Relaxed structures from a DFT study of Co substituting for Al at the coincidence interface of Al-terminated θ-CuAl2(001) with two sheets of graphene

They can include metastable forms and reference structures, such as a clean host or a free molecule. Learned potentials proposed many of the starting structures, and made any amorphous part.

A periodic cell (Al63CoCu32, net moment 1.5 μB), relaxed in r2SCAN+rVV10:
96
Lattice="11.9776 0 0 0 11.9776 0 0 0 9.5793" pbc="T T T"
Al 8.158 7.138 0.05
Al 2.16 1.174 0.054
Al 8.163 1.158 0.051
Al 5.189 2.235 0.054
Al 11.209 2.299 0.052
Co 0.985 4.021 0.062
Al 7.08 4.148 0.051
Al 4.056 5.216 0.054
Al 10.092 5.224 0.051
Al 2.148 7.128 0.054
Al 5.159 8.224 0.051
Al 11.149 8.254 0.053
Al 1.083 10.15 0.051
Al 7.066 10.133 0.05
Al 4.075 11.228 0.051
Al 10.067 11.228 0.053
Cu 0.127 0.208 1.249
Cu 6.122 0.196 1.249
Cu 3.152 3.175 1.242
Cu 9.119 3.194 1.248
Cu 0.108 6.22 1.241
Cu 6.112 6.185 1.25
Cu 3.12 9.181 1.249
Cu 9.104 9.185 1.25
Al 2.105 5.17 2.328
Al 4.084 1.154 2.445
Al 10.065 1.154 2.434
Al 7.085 2.245 2.447
Al 1.106 2.279 2.396
Al 5.168 4.146 2.449
Al 11.193 4.171 2.394
Al 8.158 5.238 2.443
Al 4.036 7.103 2.444
Al 10.065 7.149 2.447
Al 1.08 8.233 2.45
Al 5.165 10.136 2.447
Al 11.155 10.151 2.449
Al 2.17 11.227 2.445
Al 8.161 11.226 2.445
Al 7.066 8.229 2.45
Cu 0.141 0.235 3.641
Cu 6.124 0.205 3.644
Cu 3.135 3.199 3.643
Cu 9.146 3.211 3.639
Cu 0.135 6.196 3.643
Cu 6.11 6.189 3.643
Cu 3.125 9.177 3.642
Cu 9.118 9.188 3.645
Al 2.183 1.168 4.842
Al 8.171 1.168 4.838
Al 5.176 2.249 4.842
Al 11.185 2.275 4.838
Al 1.128 4.192 4.845
Al 7.086 4.152 4.84
Al 4.07 5.237 4.842
Al 10.079 5.252 4.84
Al 2.172 7.137 4.843
Al 8.147 7.152 4.845
Al 5.165 8.228 4.843
Al 11.162 8.237 4.843
Al 7.073 10.138 4.839
Al 1.085 10.152 4.84
Al 4.083 11.217 4.841
Al 10.077 11.238 4.841
Cu 0.143 0.233 6.041
Cu 6.125 0.204 6.036
Cu 3.132 3.2 6.044
Cu 9.145 3.21 6.04
Cu 0.136 6.197 6.045
Cu 6.11 6.188 6.041
Cu 3.123 9.178 6.041
Cu 9.116 9.19 6.039
Al 4.084 1.15 7.236
Al 10.066 1.157 7.245
Al 7.085 2.244 7.231
Al 5.167 4.146 7.236
Al 8.156 5.237 7.24
Al 4.038 7.105 7.24
Al 10.064 7.147 7.239
Al 1.082 8.231 7.238
Al 7.068 8.226 7.236
Al 5.166 10.133 7.234
Al 11.159 10.149 7.234
Al 2.17 11.226 7.238
Al 8.162 11.228 7.237
Al 1.104 2.281 7.291
Al 11.19 4.17 7.285
Al 2.106 5.169 7.361
Cu 0.125 0.208 8.432
Cu 6.121 0.196 8.431
Cu 3.155 3.172 8.444
Cu 9.118 3.195 8.431
Cu 0.11 6.214 8.446
Cu 6.109 6.185 8.436
Cu 3.121 9.18 8.435
Cu 9.108 9.186 8.433

A periodic cell (Al59C80CoCu30, net moment 1.2 μB), relaxed in r2SCAN+rVV10 with the first 58 atoms held:
170
Lattice="5.9905 5.9905 0 -11.981 5.9905 0 -0.4196 -0.4196 19.7198" pbc="T T T"
C -1.664 1.918 14.944
C -3.055 2.309 14.935
C 0.729 2.502 14.941
C -0.66 2.914 14.92
C -5.859 3.106 14.927
C -7.25 3.51 14.918
C -1.061 4.307 14.917
C -2.451 4.716 14.936
C -7.655 4.902 14.927
C -9.041 5.315 14.938
C -0.06 5.302 14.94
C -5.254 5.507 14.93
C 3.722 5.499 14.941
C 2.335 5.91 14.925
C -2.864 6.102 14.932
C -4.254 6.506 14.918
C -9.45 6.704 14.92
C -10.842 7.105 14.925
C 1.934 7.302 14.92
C -8.452 7.706 14.935
C 0.545 7.71 14.938
C -4.659 7.897 14.932
C -6.044 8.309 14.936
C -2.257 8.504 14.942
C -8.843 9.097 14.944
C -6.454 9.7 14.917
C -7.846 10.1 14.92
C -5.459 10.701 14.94
C -1.261 0.516 14.996
C 1.737 3.51 14.996
C -3.456 3.708 14.985
C -4.858 4.113 14.963
C 1.332 4.911 14.953
C -6.648 5.902 14.963
C -11.84 6.102 14.953
C -0.46 6.701 14.998
C -1.862 7.109 14.981
C -7.053 7.305 14.985
C -3.652 8.898 14.981
C -4.059 10.301 14.998
Cu -1.098 0.675 17.244
Cu 1.895 3.673 17.244
Cu -3.961 3.789 17.232
Cu -6.971 6.799 17.232
Cu -0.973 6.787 17.231
Cu -3.974 9.788 17.231
Al -3.086 1.701 18.49
Al -6.033 2.825 18.484
Al -0.11 2.755 18.494
Al -7.935 4.728 18.484
Al -1.942 4.727 18.487
Al 3.975 4.66 18.494
Al -10.982 5.792 18.486
Al -4.933 5.828 18.483
Al 1.022 5.769 18.486
Al -9.06 7.675 18.49
Al -3.03 7.73 18.478
Al -6.034 8.819 18.487
Al 1.449 2.109 1.112
Al -1.552 3.222 1.095
Al -5.638 5.126 1.097
Al 0.347 5.115 1.102
Al -8.614 6.226 1.113
Al -2.636 6.236 1.105
Al 3.33 6.218 1.111
Al -4.524 8.125 1.105
Al 1.456 8.135 1.114
Al -7.535 9.208 1.096
Al -1.538 9.22 1.101
Al -5.647 11.111 1.101
Cu -0.6 1.186 2.291
Cu -3.603 4.19 2.292
Cu 2.406 4.17 2.292
Cu -6.57 7.16 2.293
Cu -0.584 7.17 2.268
Cu -3.588 10.18 2.269
Al -2.621 2.17 3.482
Al -5.651 3.218 3.524
Al 0.387 3.215 3.487
Al -7.536 5.114 3.523
Al -1.537 5.142 3.457
Al 4.437 5.156 3.487
Al -10.538 6.233 3.455
Al 1.464 6.209 3.454
Al -4.493 6.269 3.476
Al -8.591 8.143 3.484
Al -5.612 9.223 3.457
Al -2.533 8.227 3.56
Cu -0.589 1.208 4.689
Cu -3.559 4.22 4.676
Cu 2.432 4.183 4.691
Cu -0.534 7.136 4.653
Cu -6.544 7.203 4.678
Cu -3.607 10.223 4.655
Co -1.361 9.351 5.641
Al -4.543 2.188 5.83
Al -1.536 3.251 5.847
Al -5.667 5.098 5.832
Al 0.385 5.112 5.832
Al -8.578 6.225 5.831
Al -2.601 6.282 5.792
Al -4.482 8.162 5.789
Al -5.649 11.144 5.825
Al 1.476 2.144 5.861
Al 3.359 6.25 5.864
Al -7.508 9.222 5.85
Cu -3.6 10.231 7.047
Cu -3.59 4.224 7.131
Cu -6.547 7.171 7.134
Cu -0.539 7.162 7.051
Cu -0.583 1.208 7.151
Cu 2.429 4.199 7.156
Al -2.502 8.271 7.878
Al -5.709 3.247 8.015
Al -7.511 5.045 8.011
Al -4.371 6.392 8.003
Al -2.669 2.151 8.105
Al 0.297 3.326 8.083
Al 4.56 5.06 8.079
Al -1.542 5.177 8.094
Al -10.478 6.264 8.093
Al 1.498 6.294 8.091
Al -8.632 8.093 8.1
Al -5.567 9.21 8.097
C -1.203 0.593 11.616
C -2.595 0.996 11.613
C 1.193 1.194 11.611
C -0.2 1.597 11.613
C 2.196 2.196 11.613
C -3 2.39 11.604
C -4.394 2.795 11.603
C -0.604 2.989 11.611
C -1.996 3.393 11.604
C -7.193 3.589 11.616
C 1.793 3.588 11.616
C -8.585 3.992 11.609
C 0.4 3.993 11.612
C -4.798 4.188 11.609
C 4.188 4.187 11.61
C -6.19 4.591 11.616
C 2.796 4.592 11.613
C -2.402 4.786 11.598
C -3.794 5.191 11.602
C 5.192 5.191 11.611
C -8.99 5.385 11.603
C -0.004 5.385 11.605
C -10.383 5.79 11.601
C -1.397 5.79 11.598
C -6.594 5.984 11.609
C 2.393 5.984 11.61
C -7.987 6.388 11.603
C 0.999 6.389 11.601
C -4.198 6.584 11.603
C -5.591 6.987 11.603
C -1.802 7.184 11.606
C -3.194 7.587 11.608
C -8.392 7.782 11.604
C 0.594 7.782 11.602
C -0.799 8.187 11.609
C -5.996 8.38 11.598
C -7.388 8.785 11.603
C -3.598 8.979 11.607
C -4.991 9.384 11.598
C -5.396 10.777 11.605
Cu -1.039 0.736 19.618
Cu 1.956 3.731 19.619
Cu -4.001 3.768 19.61
Cu -6.992 6.76 19.608
Cu -1.001 6.762 19.599
Cu -3.997 9.76 19.6

A periodic cell (Al59C80CoCu30, net moment 1.2 μB), relaxed in r2SCAN+rVV10 with the first 58 atoms held:
170
Lattice="5.9905 5.9905 0 -11.981 5.9905 0 -0.4196 -0.4196 19.7198" pbc="T T T"
C -1.664 1.918 14.944
C -3.055 2.309 14.935
C 0.729 2.502 14.941
C -0.66 2.914 14.92
C -5.859 3.106 14.927
C -7.25 3.51 14.918
C -1.061 4.307 14.917
C -2.451 4.716 14.936
C -7.655 4.902 14.927
C -9.041 5.315 14.938
C -0.06 5.302 14.94
C -5.254 5.507 14.93
C 3.722 5.499 14.941
C 2.335 5.91 14.925
C -2.864 6.102 14.932
C -4.254 6.506 14.918
C -9.45 6.704 14.92
C -10.842 7.105 14.925
C 1.934 7.302 14.92
C -8.452 7.706 14.935
C 0.545 7.71 14.938
C -4.659 7.897 14.932
C -6.044 8.309 14.936
C -2.257 8.504 14.942
C -8.843 9.097 14.944
C -6.454 9.7 14.917
C -7.846 10.1 14.92
C -5.459 10.701 14.94
C -1.261 0.516 14.996
C 1.737 3.51 14.996
C -3.456 3.708 14.985
C -4.858 4.113 14.963
C 1.332 4.911 14.953
C -6.648 5.902 14.963
C -11.84 6.102 14.953
C -0.46 6.701 14.998
C -1.862 7.109 14.981
C -7.053 7.305 14.985
C -3.652 8.898 14.981
C -4.059 10.301 14.998
Cu -1.098 0.675 17.244
Cu 1.895 3.673 17.244
Cu -3.961 3.789 17.232
Cu -6.971 6.799 17.232
Cu -0.973 6.787 17.231
Cu -3.974 9.788 17.231
Al -3.086 1.701 18.49
Al -6.033 2.825 18.484
Al -0.11 2.755 18.494
Al -7.935 4.728 18.484
Al -1.942 4.727 18.487
Al 3.975 4.66 18.494
Al -10.982 5.792 18.486
Al -4.933 5.828 18.483
Al 1.022 5.769 18.486
Al -9.06 7.675 18.49
Al -3.03 7.73 18.478
Al -6.034 8.819 18.487
Al 1.433 2.097 1.112
Al -1.544 3.208 1.093
Al -5.624 5.14 1.083
Al 0.332 5.125 1.107
Al -8.625 6.218 1.112
Al -2.643 6.23 1.106
Al 3.315 6.206 1.113
Al -4.53 8.119 1.105
Al 1.444 8.127 1.113
Al -7.55 9.218 1.092
Al -1.524 9.233 1.117
Al -5.638 11.097 1.105
Cu -0.616 1.153 2.292
Cu -3.586 4.17 2.267
Cu 2.371 4.155 2.293
Cu -6.588 7.179 2.263
Cu -0.602 7.187 2.298
Cu -3.572 10.16 2.296
Al -2.643 2.114 3.456
Al -5.633 3.24 3.523
Al 0.346 3.178 3.489
Al -7.517 5.138 3.519
Al -1.568 5.122 3.459
Al 4.394 5.122 3.487
Al -10.559 6.178 3.484
Al 1.407 6.191 3.487
Al -8.65 8.126 3.453
Al -2.687 8.073 3.478
Al -5.642 9.205 3.455
Al -4.647 6.116 3.557
Cu -6.651 7.213 4.648
Cu -0.611 1.141 4.689
Cu -3.577 4.117 4.655
Cu 2.355 4.158 4.692
Cu -0.639 7.141 4.683
Cu -3.621 10.119 4.679
Co -5.83 5.008 5.626
Al -4.593 2.121 5.834
Al -1.533 3.192 5.824
Al -8.629 6.159 5.828
Al -2.7 6.176 5.79
Al -4.582 8.055 5.79
Al -7.573 9.231 5.832
Al -1.51 9.248 5.838
Al -5.646 11.086 5.848
Al 1.434 2.091 5.865
Al 0.323 5.12 5.854
Al 3.317 6.196 5.862
Cu -3.575 4.103 7.046
Cu -6.647 7.183 7.049
Cu -0.635 7.175 7.14
Cu -3.589 10.11 7.134
Cu -0.61 1.151 7.151
Cu 2.37 4.146 7.158
Al -4.693 6.054 7.869
Al -5.658 3.312 8.012
Al -7.464 5.111 8.021
Al -2.823 7.934 8
Al -2.701 2.074 8.089
Al 0.236 3.291 8.079
Al 4.499 5.027 8.086
Al -1.613 5.135 8.099
Al -10.515 6.183 8.114
Al 1.443 6.237 8.108
Al -8.691 8.033 8.087
Al -5.641 9.167 8.093
C -1.23 0.558 11.616
C -2.622 0.962 11.613
C -0.227 1.562 11.613
C -3.027 2.355 11.603
C -4.42 2.76 11.602
C -0.631 2.954 11.61
C -2.023 3.359 11.603
C -7.22 3.554 11.613
C 1.766 3.554 11.615
C -8.612 3.958 11.606
C 0.373 3.958 11.611
C -4.825 4.153 11.609
C -6.217 4.557 11.616
C 2.769 4.557 11.613
C -2.428 4.752 11.597
C -3.821 5.156 11.603
C -9.016 5.35 11.601
C -0.031 5.351 11.605
C -10.41 5.755 11.6
C -1.424 5.755 11.598
C -6.621 5.949 11.609
C 2.366 5.949 11.611
C -8.013 6.353 11.602
C 0.972 6.354 11.601
C -4.225 6.549 11.605
C -5.617 6.952 11.603
C -10.815 7.149 11.61
C -1.829 7.149 11.604
C -3.221 7.552 11.606
C -8.419 7.747 11.602
C 0.567 7.748 11.601
C -9.812 8.152 11.612
C -0.826 8.152 11.606
C -6.022 8.345 11.597
C -7.415 8.75 11.602
C -3.625 8.945 11.604
C -5.018 9.35 11.598
C -7.819 10.143 11.61
C -5.423 10.742 11.605
C -6.816 11.146 11.611
Cu -1.043 0.726 19.618
Cu 1.945 3.728 19.619
Cu -3.997 3.762 19.597
Cu -6.998 6.765 19.593
Cu -1.007 6.766 19.613
Cu -3.994 9.754 19.614

A periodic cell (Al59C80CoCu30, net moment 1.3 μB), relaxed in r2SCAN+rVV10 with the first 58 atoms held:
170
Lattice="5.9905 5.9905 0 -11.981 5.9905 0 -0.4196 -0.4196 19.7198" pbc="T T T"
C -1.664 1.918 14.944
C -3.055 2.309 14.935
C 0.729 2.502 14.941
C -0.66 2.914 14.92
C -5.859 3.106 14.927
C -7.25 3.51 14.918
C -1.061 4.307 14.917
C -2.451 4.716 14.936
C -7.655 4.902 14.927
C -9.041 5.315 14.938
C -0.06 5.302 14.94
C -5.254 5.507 14.93
C 3.722 5.499 14.941
C 2.335 5.91 14.925
C -2.864 6.102 14.932
C -4.254 6.506 14.918
C -9.45 6.704 14.92
C -10.842 7.105 14.925
C 1.934 7.302 14.92
C -8.452 7.706 14.935
C 0.545 7.71 14.938
C -4.659 7.897 14.932
C -6.044 8.309 14.936
C -2.257 8.504 14.942
C -8.843 9.097 14.944
C -6.454 9.7 14.917
C -7.846 10.1 14.92
C -5.459 10.701 14.94
C -1.261 0.516 14.996
C 1.737 3.51 14.996
C -3.456 3.708 14.985
C -4.858 4.113 14.963
C 1.332 4.911 14.953
C -6.648 5.902 14.963
C -11.84 6.102 14.953
C -0.46 6.701 14.998
C -1.862 7.109 14.981
C -7.053 7.305 14.985
C -3.652 8.898 14.981
C -4.059 10.301 14.998
Cu -1.098 0.675 17.244
Cu 1.895 3.673 17.244
Cu -3.961 3.789 17.232
Cu -6.971 6.799 17.232
Cu -0.973 6.787 17.231
Cu -3.974 9.788 17.231
Al -3.086 1.701 18.49
Al -6.033 2.825 18.484
Al -0.11 2.755 18.494
Al -7.935 4.728 18.484
Al -1.942 4.727 18.487
Al 3.975 4.66 18.494
Al -10.982 5.792 18.486
Al -4.933 5.828 18.483
Al 1.022 5.769 18.486
Al -9.06 7.675 18.49
Al -3.03 7.73 18.478
Al -6.034 8.819 18.487
Al 1.435 2.109 1.112
Al -1.54 3.208 1.103
Al -5.628 5.133 1.09
Al 0.349 5.111 1.111
Al -8.628 6.234 1.087
Al -2.648 6.239 1.103
Al 3.339 6.194 1.122
Al -4.538 8.136 1.099
Al 1.467 8.113 1.09
Al -7.538 9.213 1.103
Al -1.529 9.225 1.112
Al -5.639 11.099 1.115
Cu -0.601 1.157 2.306
Cu -3.58 4.178 2.272
Cu 2.4 4.154 2.308
Cu -6.583 7.175 2.273
Cu -0.593 7.163 2.276
Cu -3.583 10.176 2.27
Al -2.614 2.117 3.471
Al -5.609 3.196 3.458
Al 0.386 3.176 3.515
Al -7.526 5.136 3.453
Al -1.537 5.117 3.466
Al 4.472 5.082 3.498
Al -10.529 6.205 3.473
Al -4.547 6.225 3.481
Al 1.457 6.182 3.476
Al -8.598 8.125 3.478
Al -2.652 8.134 3.486
Al -5.533 9.128 3.571
Cu -3.567 4.146 4.646
Cu -0.57 7.139 4.649
Cu -0.578 1.139 4.713
Cu 2.428 4.154 4.716
Cu -6.568 7.131 4.671
Cu -3.533 10.192 4.661
Co -4.369 8.031 5.708
Al -4.511 2.095 5.8
Al -1.526 3.206 5.831
Al -5.615 5.097 5.796
Al 0.367 5.104 5.844
Al -8.629 6.23 5.828
Al -2.697 6.274 5.773
Al -7.481 9.164 5.824
Al -1.538 9.169 5.8
Al -5.585 11.053 5.824
Al 1.445 2.134 5.903
Al 3.381 6.182 5.912
Cu -3.586 4.169 7.067
Cu -6.607 7.077 7.08
Cu -0.592 7.149 7.081
Cu -3.512 10.183 7.08
Cu -0.586 1.148 7.19
Cu 2.422 4.17 7.198
Al -5.457 9.021 7.884
Al 4.662 4.903 8.05
Al -7.4 4.978 8.049
Al -4.501 6.279 7.97
Al -2.697 8.081 7.981
Al -2.68 2.131 8.097
Al -5.556 3.132 8.127
Al 0.23 3.339 8.088
Al -1.628 5.192 8.111
Al -10.46 6.222 8.098
Al 1.466 6.273 8.098
Al -8.618 8.068 8.103
C -1.221 0.583 11.609
C -2.613 0.986 11.608
C 1.174 1.183 11.605
C -0.218 1.586 11.608
C 2.177 2.186 11.607
C -3.018 2.379 11.604
C -4.412 2.785 11.605
C -0.622 2.979 11.608
C -2.015 3.383 11.604
C -7.212 3.578 11.617
C 1.774 3.578 11.611
C -8.604 3.982 11.61
C 0.381 3.983 11.609
C -4.816 4.178 11.613
C 4.17 4.177 11.602
C -6.209 4.581 11.619
C 2.778 4.581 11.607
C -2.42 4.776 11.601
C -3.813 5.181 11.608
C 5.174 5.18 11.602
C -9.008 5.375 11.601
C -0.023 5.375 11.606
C -10.402 5.78 11.596
C -1.416 5.78 11.601
C -6.612 5.974 11.611
C 2.374 5.973 11.605
C -8.005 6.378 11.601
C 0.981 6.378 11.601
C -4.217 6.574 11.611
C -5.609 6.977 11.606
C -1.821 7.173 11.611
C -3.213 7.577 11.615
C -8.41 7.771 11.598
C 0.575 7.772 11.604
C -0.818 8.177 11.611
C -6.013 8.37 11.598
C -7.406 8.775 11.598
C -3.617 8.969 11.609
C -5.01 9.374 11.598
C -5.415 10.766 11.599
Cu -1.038 0.728 19.621
Cu 1.953 3.727 19.622
Cu -3.996 3.767 19.604
Cu -6.993 6.763 19.598
Cu -1.006 6.761 19.61
Cu -3.994 9.756 19.6

A periodic cell (Al59C80CoCu30, net moment 1.3 μB), relaxed in r2SCAN+rVV10 with the first 58 atoms held:
170
Lattice="5.9905 5.9905 0 -11.981 5.9905 0 -0.4196 -0.4196 19.7198" pbc="T T T"
C -1.664 1.918 14.944
C -3.055 2.309 14.935
C 0.729 2.502 14.941
C -0.66 2.914 14.92
C -5.859 3.106 14.927
C -7.25 3.51 14.918
C -1.061 4.307 14.917
C -2.451 4.716 14.936
C -7.655 4.902 14.927
C -9.041 5.315 14.938
C -0.06 5.302 14.94
C -5.254 5.507 14.93
C 3.722 5.499 14.941
C 2.335 5.91 14.925
C -2.864 6.102 14.932
C -4.254 6.506 14.918
C -9.45 6.704 14.92
C -10.842 7.105 14.925
C 1.934 7.302 14.92
C -8.452 7.706 14.935
C 0.545 7.71 14.938
C -4.659 7.897 14.932
C -6.044 8.309 14.936
C -2.257 8.504 14.942
C -8.843 9.097 14.944
C -6.454 9.7 14.917
C -7.846 10.1 14.92
C -5.459 10.701 14.94
C -1.261 0.516 14.996
C 1.737 3.51 14.996
C -3.456 3.708 14.985
C -4.858 4.113 14.963
C 1.332 4.911 14.953
C -6.648 5.902 14.963
C -11.84 6.102 14.953
C -0.46 6.701 14.998
C -1.862 7.109 14.981
C -7.053 7.305 14.985
C -3.652 8.898 14.981
C -4.059 10.301 14.998
Cu -1.098 0.675 17.244
Cu 1.895 3.673 17.244
Cu -3.961 3.789 17.232
Cu -6.971 6.799 17.232
Cu -0.973 6.787 17.231
Cu -3.974 9.788 17.231
Al -3.086 1.701 18.49
Al -6.033 2.825 18.484
Al -0.11 2.755 18.494
Al -7.935 4.728 18.484
Al -1.942 4.727 18.487
Al 3.975 4.66 18.494
Al -10.982 5.792 18.486
Al -4.933 5.828 18.483
Al 1.022 5.769 18.486
Al -9.06 7.675 18.49
Al -3.03 7.73 18.478
Al -6.034 8.819 18.487
Al 1.437 2.101 1.096
Al -1.546 3.214 1.101
Al -5.635 5.138 1.091
Al 0.339 5.119 1.113
Al -8.627 6.226 1.102
Al -2.644 6.24 1.09
Al 3.337 6.193 1.109
Al -4.54 8.135 1.111
Al 1.471 8.114 1.101
Al -7.545 9.216 1.105
Al -1.539 9.232 1.109
Al -5.646 11.103 1.111
Cu -0.605 1.166 2.284
Cu -3.592 4.177 2.271
Cu 2.386 4.154 2.278
Cu -6.588 7.183 2.292
Cu -0.585 7.18 2.277
Cu -3.597 10.174 2.298
Al -2.633 2.121 3.487
Al -5.635 3.232 3.465
Al 0.341 3.204 3.465
Al -7.57 5.162 3.499
Al -1.565 5.154 3.458
Al -10.568 6.207 3.478
Al -4.568 6.227 3.462
Al 1.463 6.198 3.492
Al -8.638 8.126 3.471
Al -2.646 8.15 3.468
Al -5.67 9.251 3.485
Al 4.337 5.204 3.578
Cu -3.608 4.199 4.644
Cu -0.62 7.2 4.65
Cu -0.615 1.209 4.684
Cu 2.34 4.136 4.67
Cu -6.605 7.201 4.697
Cu -3.621 10.175 4.704
Co 3.177 6.29 5.717
Al -4.479 2.065 5.776
Al 1.442 2.114 5.844
Al -1.562 3.247 5.804
Al -5.654 5.137 5.817
Al 0.351 5.17 5.807
Al -2.664 6.243 5.799
Al -1.557 9.234 5.84
Al -7.586 9.269 5.822
Al -5.69 11.158 5.824
Al -8.633 6.21 5.881
Al -4.569 8.141 5.892
Cu -0.571 1.266 7.099
Cu 2.321 4.144 7.097
Cu -3.591 4.171 7.064
Cu -0.598 7.191 7.083
Cu -6.593 7.197 7.165
Cu -3.609 10.157 7.177
Al 4.279 5.299 7.882
Al -2.686 2.058 7.976
Al 1.499 6.248 7.998
Al -5.835 9.416 8.042
Al -5.565 3.174 8.094
Al 0.199 3.386 8.055
Al -7.427 5.029 8.077
Al -1.64 5.231 8.145
Al -10.535 6.245 8.105
Al -4.518 6.199 8.089
Al -2.677 8.048 8.076
Al -8.694 8.092 8.091
C -1.283 0.602 11.611
C -2.675 1.006 11.611
C 1.113 1.202 11.607
C -0.28 1.605 11.609
C 2.116 2.205 11.61
C -3.08 2.398 11.606
C -4.473 2.803 11.607
C -0.684 2.998 11.607
C -2.077 3.402 11.605
C -7.273 3.597 11.622
C 1.713 3.597 11.612
C -8.666 4.001 11.614
C 0.32 4.002 11.61
C -4.878 4.196 11.617
C 4.108 4.197 11.607
C -6.27 4.6 11.625
C 2.716 4.601 11.609
C -2.481 4.795 11.604
C -3.874 5.2 11.612
C 5.112 5.2 11.608
C -9.07 5.394 11.605
C -0.084 5.394 11.608
C -10.464 5.799 11.6
C -1.477 5.799 11.605
C -6.674 5.993 11.616
C 2.312 5.993 11.609
C -8.067 6.397 11.606
C 0.919 6.397 11.604
C -4.278 6.593 11.617
C -5.671 6.997 11.612
C -1.882 7.192 11.616
C -3.275 7.596 11.621
C -8.472 7.791 11.603
C 0.514 7.791 11.607
C -0.879 8.195 11.616
C -6.075 8.389 11.604
C -7.468 8.794 11.603
C -3.679 8.989 11.615
C -5.072 9.393 11.604
C -5.477 10.786 11.604
Cu -1.042 0.73 19.612
Cu 1.948 3.728 19.61
Cu -3.999 3.765 19.603
Cu -6.998 6.765 19.606
Cu -1.003 6.765 19.609
Cu -3.999 9.757 19.611

A periodic cell (Al59C80CoCu30, net moment 1.3 μB), relaxed in r2SCAN+rVV10 with the first 58 atoms held:
170
Lattice="5.9905 5.9905 0 -11.981 5.9905 0 -0.4196 -0.4196 19.7198" pbc="T T T"
C -1.664 1.918 14.944
C -3.055 2.309 14.935
C 0.729 2.502 14.941
C -0.66 2.914 14.92
C -5.859 3.106 14.927
C -7.25 3.51 14.918
C -1.061 4.307 14.917
C -2.451 4.716 14.936
C -7.655 4.902 14.927
C -9.041 5.315 14.938
C -0.06 5.302 14.94
C -5.254 5.507 14.93
C 3.722 5.499 14.941
C 2.335 5.91 14.925
C -2.864 6.102 14.932
C -4.254 6.506 14.918
C -9.45 6.704 14.92
C -10.842 7.105 14.925
C 1.934 7.302 14.92
C -8.452 7.706 14.935
C 0.545 7.71 14.938
C -4.659 7.897 14.932
C -6.044 8.309 14.936
C -2.257 8.504 14.942
C -8.843 9.097 14.944
C -6.454 9.7 14.917
C -7.846 10.1 14.92
C -5.459 10.701 14.94
C -1.261 0.516 14.996
C 1.737 3.51 14.996
C -3.456 3.708 14.985
C -4.858 4.113 14.963
C 1.332 4.911 14.953
C -6.648 5.902 14.963
C -11.84 6.102 14.953
C -0.46 6.701 14.998
C -1.862 7.109 14.981
C -7.053 7.305 14.985
C -3.652 8.898 14.981
C -4.059 10.301 14.998
Cu -1.098 0.675 17.244
Cu 1.895 3.673 17.244
Cu -3.961 3.789 17.232
Cu -6.971 6.799 17.232
Cu -0.973 6.787 17.231
Cu -3.974 9.788 17.231
Al -3.086 1.701 18.49
Al -6.033 2.825 18.484
Al -0.11 2.755 18.494
Al -7.935 4.728 18.484
Al -1.942 4.727 18.487
Al 3.975 4.66 18.494
Al -10.982 5.792 18.486
Al -4.933 5.828 18.483
Al 1.022 5.769 18.486
Al -9.06 7.675 18.49
Al -3.03 7.73 18.478
Al -6.034 8.819 18.487
Al 1.433 2.119 1.124
Al -1.55 3.207 1.095
Al -5.63 5.139 1.079
Al 0.335 5.112 1.119
Al -8.626 6.24 1.099
Al -2.621 6.227 1.112
Al 3.331 6.209 1.116
Al -4.515 8.123 1.1
Al 1.467 8.121 1.104
Al -7.548 9.22 1.094
Al -1.522 9.221 1.103
Al -5.636 11.099 1.102
Cu -0.601 1.163 2.28
Cu -3.584 4.185 2.264
Cu 2.373 4.171 2.307
Cu -6.573 7.189 2.274
Cu -0.576 7.158 2.296
Cu -3.57 10.176 2.281
Al -4.538 6.233 3.442
Al -5.603 3.226 3.457
Al 0.336 3.201 3.538
Al -1.538 5.11 3.519
Al 4.442 5.133 3.472
Al -7.53 5.16 3.468
Al -10.519 6.207 3.456
Al 1.498 6.261 3.488
Al -2.594 8.145 3.475
Al -8.609 8.156 3.48
Al -5.595 9.216 3.469
Al -2.534 2.227 3.568
Cu -0.533 1.13 4.672
Cu -3.596 4.231 4.651
Cu 2.429 4.213 4.695
Cu -6.572 7.199 4.664
Cu -0.553 7.2 4.681
Cu -3.548 10.174 4.676
Co -1.345 3.34 5.644
Al -4.477 2.168 5.789
Al -5.647 5.148 5.802
Al 0.322 5.097 5.849
Al -2.587 6.223 5.827
Al -8.622 6.257 5.84
Al 3.393 6.272 5.821
Al -4.507 8.13 5.828
Al -7.52 9.234 5.841
Al -1.513 9.22 5.845
Al -5.593 11.089 5.84
Al 1.441 2.189 5.852
Cu -3.603 4.245 7.038
Cu -0.534 1.153 7.086
Cu -6.573 7.188 7.11
Cu -0.562 7.174 7.139
Cu -3.55 10.187 7.133
Cu 2.404 4.224 7.16
Al -2.502 2.293 7.887
Al 0.259 3.258 8.022
Al -1.538 5.06 8.028
Al 1.619 6.406 8.018
Al -5.572 3.23 8.085
Al -7.428 5.076 8.065
Al 4.511 5.095 8.079
Al -10.45 6.289 8.089
Al -4.511 6.258 8.076
Al -8.626 8.14 8.111
Al -2.664 8.088 8.079
Al -5.625 9.24 8.098
C -1.238 0.591 11.611
C -2.63 0.994 11.608
C 1.157 1.191 11.608
C -0.235 1.594 11.611
C 2.16 2.193 11.612
C -3.035 2.387 11.605
C -4.428 2.791 11.604
C -0.639 2.986 11.612
C -2.031 3.39 11.607
C -7.228 3.585 11.62
C 1.757 3.586 11.613
C -8.62 3.989 11.614
C 0.364 3.99 11.612
C -4.833 4.184 11.614
C 4.153 4.184 11.608
C -6.225 4.588 11.622
C 2.761 4.589 11.609
C -2.436 4.783 11.606
C -3.829 5.188 11.612
C 5.157 5.188 11.609
C -9.025 5.382 11.605
C -0.04 5.382 11.607
C -10.419 5.787 11.601
C -1.432 5.786 11.605
C -6.629 5.981 11.616
C 2.357 5.981 11.604
C -8.022 6.385 11.607
C 0.964 6.385 11.6
C -4.233 6.58 11.617
C -5.626 6.984 11.612
C -1.837 7.18 11.614
C -3.23 7.584 11.621
C -8.427 7.779 11.605
C 0.559 7.779 11.603
C -0.834 8.183 11.613
C -6.031 8.377 11.605
C -7.423 8.782 11.606
C -3.633 8.976 11.616
C -5.027 9.381 11.604
C -5.432 10.774 11.607
Cu -1.038 0.729 19.609
Cu 1.948 3.731 19.625
Cu -3.997 3.77 19.596
Cu -6.992 6.768 19.602
Cu -1.002 6.76 19.612
Cu -3.991 9.757 19.608
